Computed values

DFT (PBEsol) run on cubic copper(I) nitride, neutral point defect V_Cu, calculated in a cell of 32 atoms finished: average nearest-neighbor outward relaxation at the defect site = 0.013 Å, largest displacement of a host atom = 0.064 Å
rev-vdW-DF2 run on 2H-MoS2 (space group P63/mmc), neutral Mo-on-S antisite, 24-atom cell finished: average nearest-neighbor outward relaxation at the defect site = -0.060 Å, largest displacement of a host atom = 0.085 Å
PBE+D3(BJ) run on InGa3Se3S (space group No. 156), neutral point defect V_Se (site 1 of 3), calculated in a cell of 32 atoms finished: average nearest-neighbor outward relaxation at the defect site = -0.182 Å, largest displacement of a host atom = 0.186 Å
DFT (PBEsol) run on sulvanite copper niobium sulfide, neutral point defect V_Cu, calculated in a cell of 32 atoms finished: average nearest-neighbor outward relaxation at the defect site = 0.103 Å, largest displacement of a host atom = 0.104 Å
DFT (PBEsol) run on SrCo2As2 (space group No. 139), neutral point defect V_Co, calculated in a cell of 25 atoms finished: average nearest-neighbor outward relaxation at the defect site = -0.199 Å, largest displacement of a host atom = 0.205 Å
DFT (PBE) run on Ga2Al2GeO8 (space group No. 8), neutral point defect V_Al (6-fold site), calculated in a cell of 26 atoms finished: average nearest-neighbor outward relaxation at the defect site = 0.203 Å, largest displacement of a host atom = 0.298 Å
DFT (PBE) run on Si3C (space group No. 115), neutral point defect V_Si (next to 2 C), calculated in a cell of 32 atoms (remark: doubtful: the result may have an error that comes from the set-up or the analysis) finished: average nearest-neighbor outward relaxation at the defect site = 0.335 Å
DFT (PBE) run on Si4Ge3Sn (space group Pm), neutral Si vacancy (site 3 of 4), under +0.75% of biaxial strain in the (100) plane (on the ordered crystal's own axes), 32-atom cell finished: average nearest-neighbor outward relaxation at the defect site = -0.521 Å, largest displacement of a host atom = 1.978 Å